r2SCAN+rVV10 predicts that the short-circuited Rh/o-Hf0.5Zr0.5O2/Rh heterostructure (polar Pca2_1 phase, all layers (111)-oriented) (6 cation planes thick, ordered alloy, fcc Rh strained to fit the film, abrupt single-domain model, polarization counted from cubic fluorite, with 1/2 N added for each outermost cation at its top interface, polarized toward the top interface, at the interface that the polarization points toward) (remark: not checked against measurements) has a maximum protrusion of film oxygen beyond the film's outermost cations of 0.93 Å. PBEsol on r2SCAN+rVV10 geometries predicts that the 180° DW on (010) in o-Hf0.944La0.028Ta0.028O2 (Pca21) (with the tetragonal pattern kept and the polar layers in register, one random arrangement of 216 sites) (remark: not checked against measurements; its three steps pass no Ta) has a mean DW motion barrier, flat wall, one step, O kept in its cation tetrahedron of 68 mJ/m².